At the r2SCAN meta-GGA level, CaGa4O7 (C2/c) shows an E_form of -2.31 eV/atom.

At the HSEsol level, In32TeSe32S15 (Imm2) shows an E_form of -0.60 eV/atom.

At the rev-vdW-DF2 level, Rb3PSe4 (I-43m) shows an E_form of -0.84 eV/atom.

According to r2SCAN+rVV10, SrAuSb (P6_3/mmc, no. 194) has an E_form of -1.00 eV/atom.

According to r2SCAN+rVV10, Tl2MgF8 (C2/m, no. 12) has an E_form of -2.53 eV/atom.

At the HSE06 hybrid DFT level, NdNbO4 (C2/c) shows an E_form of -3.24 eV/atom.

According to r2SCAN meta-GGA, LiRu15B24 (P3m1, no. 156) has an E_form of -0.29 eV/atom.

According to HSE06+D3, K2Sn2O3 (R-3m, no. 166) has an E_form of -1.52 eV/atom.

According to r2SCAN meta-GGA, ScTaB3 (Cmcm, no. 63) has an E_form of -0.89 eV/atom.

At the r2SCAN meta-GGA level, TiCuGa2 (P4/mmm, no. 123) shows an E_form of -0.29 eV/atom.

According to r2SCAN meta-GGA, TiRh2Cu (P4/mmm, no. 123) has an E_form of -0.58 eV/atom.

At the r2SCAN meta-GGA level, Nb8Rh23Bi (P4/mmm, no. 123) shows an E_form of -0.52 eV/atom.

At the r2SCANh level, Sr16AlGe7O32 (P1, no. 1) shows an E_form of -2.77 eV/atom.

At the r2SCAN meta-GGA level, ThCo2Ge2 (I4/mmm) (no spin) shows an E_form of -0.50 eV/atom.

According to r2SCAN+rVV10, ScSiI (P-3m1, no. 164) has an E_form of -0.98 eV/atom.

According to r2SCAN+rVV10, PtGeTe (P2_13, no. 198) has an E_form of -0.48 eV/atom.

At the r2SCAN meta-GGA level, Li2MgGeO4 (Pmn2_1, no. 31) shows an E_form of -2.36 eV/atom.

According to r2SCAN meta-GGA, TaMnB3 (Cmcm, no. 63) (no spin) has an E_form of -0.53 eV/atom.

According to r2SCAN meta-GGA, Ca24RhRu5O36 (P-3, no. 147) has an E_form of -2.68 eV/atom.

At the r2SCAN meta-GGA level, ScFeCo2 (R-3m, no. 166) shows an E_form of -0.23 eV/atom.

According to r2SCAN meta-GGA, KAu3In4 (Pnma, no. 62) has an E_form of -0.29 eV/atom.

At the DFT (PBEsol) level, Hf2ZrNi4Si4 (Immm, no. 71) shows an E_form of -0.95 eV/atom.

According to r2SCAN0, Ba7Sr8CaO16 (R-3m) has an E_form of -2.84 eV/atom.

According to DFT (PBEsol), Nb8FeRh23 (P4/mmm, no. 123) has an E_form of -0.52 eV/atom.